Q: What does MEAM (force field) give for Ni<sub>5</sub>Co (P4/mmm) (+1.5% (001) biaxial strain)?
A: The total energy per atom referenced to zero strain is 3.680 meV/atom and the mean biaxial stress (tension positive) is 3.536 GPa.